DFT results

We ran r²SCAN molecular dynamics on one impact of a neutral 25 eV Ar atom on (0001) surface of α-quartz SiO2 with 9.7 geminal silanols per nm², after 6.3 OH/nm² have been substituted by F (incident along the normal, aimed at a point 0.1 Å from the highest Si atom, on a line that passes 1.10 Å from F 0.1 Å above the top and 1.50 Å from O 0.4 Å below the top, slab at 0 K, depths below the host's highest atom, negative above it) (remark: the total energy wasn't well conserved; one trajectory, not a mean) and found that its slab kinetic energy at 511.8 fs is 4.10 eV.

When the point defect Pt_i in 4H-SiC in #186 (4H, charge q = 0, n_def = 1 × 10²⁰ cm⁻³, isotropic average) is calculated with r²SCAN + T-matrix and Boltzmann transport (remark: this method missed its lab check), the κL (300 K, massless defect, IFC perturbation only) is 153 W m-1 K-1.

We ran DFT-PBEsol on As diffusing interstitially in alpha-quartz GeO2 (path: the lowest for long-range travel, charge -1) (remark: not checked against measurements) and found that its diffusion energy barrier is 1.46 eV.

When the N_O–Ti_Mg pair in MgO (defect charge +2, electron spin 1/2, point symmetry close to C_2v) is calculated with PBEsol on HSE06 geometries, the total spin population on the Mg atoms is 0.04 electrons, the total spin population on the N atoms is 0.59 electrons, the total spin population on the O atoms is 0.39 electrons and the total spin population on the Ti atoms is -0.02 electrons.

We ran r²SCAN+rVV10//rev-vdW-DF2 on H2 adsorbed on Ru(0001) precovered with 2.9 CH2CHCH2 per nm² (1.02 nm² cell) (remark: the same calculation in rev-vdW-DF2 missed its lab check on clean surfaces) and found that its surface binding energy of the adsorbate, Eb (negative if bound) is -0.59 eV.

We ran transition-state theory on r²SCAN+rVV10 with PBEsol's prefactor on one adsorbed Ti atom on an Rh(110) substrate (remark: this method missed its lab check on barriers; the adatom is metastable, as it's lower once it enters or rearranges the surface; the slab's magnetism may be an artefact) and found that its Γ_hop per path in the second easiest direction at 25 °C is 5.2e-09 s⁻¹, its Γ_hop per path in the second easiest direction at 100 °C is 6.5e-05 s⁻¹, its Γ_hop per path in the second easiest direction at 250 °C is 3.0 s⁻¹ and its Γ_hop per path in the second easiest direction at 400 °C is 1200 s⁻¹.

We ran PW6B95-D3(BJ)//ωB97X-D3(BJ) on the gas-phase ligand-exchange reaction TaH3Cl2 + BH3 → TaH4Cl + BH2Cl (remark: not checked against measurements) and found that its enthalpy change of the reaction at 298 K is 107.9 kJ/mol.

When a Ga atom (bonded to 4 O; 2.62 Å from the defect) at an O vacancy (charge 0; the missing O was bonded to 1 In, 1 Ga and 1 Zn; nearest metals In at 2.3 Å, Zn at 2.3 Å, Ga at 2.6 Å, Ga at 2.6 Å and Zn at 3.2 Å) in amorphous In-Ga-Zn-O (In:Ga:Zn = 1:4:1) is calculated with DFT-r2SCAN (remark: not checked against measurements; a learned potential made the glass; it may ionize in a larger cell; includes a lasting rearrangement of the glass; with the core hole its sign may differ), the initial-state chemical shift of the Ga 1s binding energy from its mean in the defect-free film is -0.10 eV and the change in the atom's initial-state Ga 1s binding energy on introducing the defect is 0.00 eV.